Calculations on a surface Si atom (bonded to 3 Ge, and to Mg of the adsorbate; 0.1 Å above the adsorbate-free surface's top heavy atom) beside the adsorbed product of the step Si-H* + MgCp2 → Si-Mg(C5H5)* + CpH on H-terminated Si0.5Ge0.5(100)-(2×1) (one H per dimer atom) (adsorbed at a surface density of 0.82 × 10¹⁴ per cm²) with r2SCAN+rVV10 (remark: one random arrangement of the alloy; the product may have lower forms) yield a smallest bonded Si–Ge distance of 2.40 Å, a longest Si-Ge bond distance of 2.46 Å and a Si(surface)-Mg(adsorbate) bond distance of 2.55 Å.